* cubic Sc₃SiC in Pm3̄m: SevenNet-l3i5 (machine-learned potential) bulk modulus 113 GPa
* hexagonal Ti₂SnN in P6₃/mmc: PBEsol bulk modulus 146 GPa
* tetragonal TiNb₄Ge₃ in I4/mcm: PBEsol bulk modulus 187 GPa
* CaAuAs in P-6m2: MACE-MPA-0 (machine-learned potential) bulk modulus 56 GPa